a-In-Ga-O (cation ratio In:Ga = 1:2), Ga atom (neighbours O at 1.86, 1.91 and 1.96 Å; nearest metal In at 3.08 Å; 1.82 Å from the defect) with the most spin in its sphere at an O vacancy with one H 3.7 Å away (charge 0; as H on metal; the missing O was bonded to 3 Ga; the metals nearest to the vacant site are Ga at 1.8 Å, Ga at 1.9 Å, In at 2.7 Å, Ga at 2.9 Å and Ga at 3.8 Å) by DFT-r2SCAN (remark: not checked against measurements; a learned potential made the glass; this method's Ga and In couplings were 30 to 70% too small in two measured radicals; the isotropic part lacks core polarization; this form is never the stable one in HSE06) => Fermi contact term of the ⁶⁹Ga nucleus 2625 MHz, smallest-magnitude principal value of the ⁶⁹Ga hyperfine tensor 2561 MHz, intermediate-magnitude principal component of the gallium-69 hyperfine interaction 2561 MHz, largest-magnitude ⁶⁹Ga A-tensor principal component 2752 MHz
amorphous Ga-Zn oxide (Ga:Zn = 1:2), Ga atom (neighbours O at 1.81, 1.82, 1.88 and 1.90 Å; nearest metal Zn at 2.78 Å; 4.67 Å from the defect) at an O vacancy holding one H (charge 0; as H on metal; the missing O was bonded to 2 Ga and 1 Zn; nearest metals Zn at 1.7 Å, Ga at 2.1 Å, Ga at 2.1 Å, Ga at 3.4 Å and Zn at 3.4 Å) by LAK on r²SCAN geometries (remark: not checked against measurements; a learned potential made the glass; it may ionize in a larger cell; the isotropic part lacks core polarization; this form is never the stable one in HSE06) => Fermi contact term of the ⁶⁹Ga nucleus 38.9 MHz, smallest-magnitude principal value of the ⁶⁹Ga hyperfine tensor 36.7 MHz, intermediate-magnitude principal component of the gallium-69 hyperfine interaction 37.1 MHz, largest-magnitude ⁶⁹Ga A-tensor principal component 43.1 MHz